Calculations on an inhibitor layer of (dimethylamino)trimethylsilane (bound by SiMe3(NMe2) + H* → SiC3H9* + C2H7N) on a-HfO2 with a surface OH coverage of 6.7 per nm² (1.19 nm² cell) with ωB97M-V//r2SCAN+rVV10 (remark: r2SCAN+rVV10 missed its lab check on layers' densities and losses; one patch of a glass that a learned potential made; sensitive to the site) yield an incremental reaction energy per molecule from 0 to 0.8 molecules per nm² of -1.03 eV, an incremental reaction energy per molecule from 0.8 to 1.7 molecules per nm² of -1.09 eV, an incremental reaction energy per molecule from 1.7 to 2.5 molecules per nm² of -0.76 eV and an incremental reaction energy per molecule from 2.5 to 3.3 molecules per nm² of -0.59 eV.
Calculations on an ordered monolayer of the sulfonic acid C8H18O3S (R-SO3H → RSO3* + ½ H2, R = octyl) on bare Mo(110) with BEEF-vdW on rev-vdW-DF2 geometries (remark: not checked against measurements; a small difference, which magnifies errors) yield a differential reaction energy per molecule from 3.58 to 4.09 molecules/nm² (negative = favorable) of -2.8 eV and a differential reaction energy per molecule from 4.09 to 4.77 molecules/nm² (negative = favorable) of -1.9 eV.
With r2SCAN+rVV10 on rev-vdW-DF2 geometries, we obtain for an ordered monolayer of the thiol C18H38S (R-SH → RS* + ½ H2, R = octadecyl) on clean copper (111) surface (remark: not checked against measurements; without the metal adatoms that real thiolates bind; a small difference, which magnifies errors) a differential reaction energy per molecule from 3.64 to 4.55 molecules/nm² (negative = favorable) of -2.4 eV and a differential reaction energy per molecule from 4.55 to 5.21 molecules/nm² (negative = favorable) of -3.3 eV.
Calculations on an inhibitor layer of butylphosphonic acid (bound by BuPO3H2 + OH* → PC4H10O3* + H2O) on hydroxylated m-ZrO2(-111) with 4.5 × 10¹⁴ bridging OH/cm² (1.33 nm² cell) with r2SCAN+rVV10 (remark: this method missed its lab check on layers' densities and losses) yield an incremental reaction energy per molecule from 0 to 0.8 molecules per nm² of -1.85 eV, an incremental reaction energy per molecule from 0.8 to 1.5 molecules per nm² of -2.26 eV, an incremental reaction energy per molecule from 1.5 to 2.3 molecules per nm² of -2.48 eV, an incremental reaction energy per molecule from 2.3 to 3 molecules per nm² of -1.22 eV, an incremental reaction energy per molecule from 3 to 3.8 molecules per nm² of -1.28 eV and an incremental reaction energy per molecule from 3.8 to 4.5 molecules per nm² of -1.44 eV.
Calculations on an inhibitor layer of chlorotrimethylsilane (bound by SiMe3Cl + H* → SiC3H9* + HCl) on methylated amorphous SiO2 as a model for SiOCH, with 2.8 Si–CH3 nm⁻² and 1.4 OH nm⁻² (1.45 nm² cell) with HSE06-D3(BJ)//r2SCAN+rVV10 (remark: r2SCAN+rVV10 missed its lab check on layers' densities and losses; another form might fill its gaps; one patch of a glass that a learned potential made; the slab may have a lower form; this layer may not form) yield an incremental reaction energy per molecule from 0 to 0.7 molecules per nm² of -0.38 eV and an incremental reaction energy per molecule from 0.7 to 1.4 molecules per nm² of 0.92 eV.
With r2SCAN+rVV10, we obtain for an inhibitor layer of HCOOH (bound by HCOOH → CHO2* + ½ H2) on pristine W(110) (1.48 nm² cell) (remark: this method missed its lab check on layers' densities and losses; the full layer is bonded otherwise than a lone molecule) an incremental reaction energy per molecule from 6.7 to 7.4 molecules per nm² of -1.12 eV and an incremental reaction energy per molecule from 7.4 to 8.1 molecules per nm² of -0.07 eV.
With RPBE//r2SCAN+rVV10, we obtain for an inhibitor layer of pyridine (bound by pyridine → pyridine*) on pristine Ru(0001) (1.57 nm² cell) (remark: r2SCAN+rVV10 missed its lab check on layers' densities and losses) an incremental reaction energy per molecule from 0 to 0.6 molecules per nm² of -0.68 eV, an incremental reaction energy per molecule from 0.6 to 1.3 molecules per nm² of -0.44 eV, an incremental reaction energy per molecule from 1.3 to 1.9 molecules per nm² of -0.21 eV, an incremental reaction energy per molecule from 1.9 to 2.5 molecules per nm² of 0.25 eV and an incremental reaction energy per molecule from 2.5 to 3.2 molecules per nm² of 0.04 eV.
Calculations on an inhibitor layer of hexanethiol (bound by HexSH → C6H13S* + H*, opening a bond of the surface) on a-Si3N4 with 4.3 NH2/nm² and 4.3 NH/nm² (1.16 nm² cell) with optB88-vdW//r2SCAN+rVV10 (remark: r2SCAN+rVV10 missed its lab check on layers' densities and losses; one patch of a glass that a learned potential made; sensitive to the site; the slab has a lower form; this layer may not form) yield an incremental reaction energy per molecule from 0 to 0.9 molecules per nm² of -1.68 eV, an incremental reaction energy per molecule from 0.9 to 1.7 molecules per nm² of -1.25 eV, an incremental reaction energy per molecule from 1.7 to 2.6 molecules per nm² of -0.84 eV and an incremental reaction energy per molecule from 2.6 to 3.4 molecules per nm² of -0.27 eV.
Calculations on an inhibitor layer of ethanethiol (bound by EtSH + OH* → C2H5S* + H2O) on a-Al2O3 with a surface OH coverage of 7.2 per nm² (1.11 nm² cell) with rev-vdW-DF2//r2SCAN+rVV10 (remark: r2SCAN+rVV10 missed its lab check on layers' densities and losses; one patch of a glass that a learned potential made; the full layer is unfavourable at 200 °C and 100 Pa; the slab has a lower form) yield an incremental reaction energy per molecule from 3.6 to 4.5 molecules per nm² of 0.24 eV and an incremental reaction energy per molecule from 4.5 to 5.4 molecules per nm² of 0.78 eV.
Calculations on an inhibitor layer of trimethoxy(propyl)silane (bound by Si(nPr)(OMe)3 → SiC6H15O3* + ½ H2) on pristine Pt(111) (1.67 nm² cell) with optB88-vdW//r2SCAN+rVV10 (remark: r2SCAN+rVV10 missed its lab check on layers' densities and losses) yield an incremental reaction energy per molecule from 0 to 0.6 molecules per nm² of -0.96 eV, an incremental reaction energy per molecule from 0.6 to 1.2 molecules per nm² of -0.89 eV, an incremental reaction energy per molecule from 1.2 to 1.8 molecules per nm² of -0.93 eV and an incremental reaction energy per molecule from 1.8 to 2.4 molecules per nm² of 0.32 eV.
With BEEF-vdW on rev-vdW-DF2 geometries, we obtain for an ordered monolayer of the phosphonic acid C18H39O3P (R-PO(OH)2 → RPO3H* + ½ H2, R = octadecyl) on clean silver (111) surface (remark: not checked against measurements; a small difference, which magnifies errors) a differential reaction energy per molecule from 3.47 to 3.97 molecules/nm² (negative = favorable) of -0.6 eV and a differential reaction energy per molecule from 3.97 to 4.63 molecules/nm² (negative = favorable) of -1.1 eV.
Calculations on an ordered monolayer of the carboxylic acid C3H6O2 (R-COOH → RCOO* + H*, R = ethyl, H* on a surface anion) on bare m-WO3(001) surface with rev-vdW-DF2 (remark: not checked against measurements; a small difference, which magnifies errors; at one density or more, protons moved, so the layer isn't quite the equation's product) yield a differential reaction energy per molecule from 1.84 to 3.69 molecules/nm² (negative = favorable) of -1.4 eV.